{"compound": "GaBNP", "space_group": "No. 156", "method": "r²SCAN", "volume [Å³ per atom]": 11.8}
{"compound": "InGaNAs", "space_group": "No. 160", "system": "+2% biaxial strain in the (11-20) plane", "method": "DFT-LDA", "volume [Å³ per atom]": 18.6}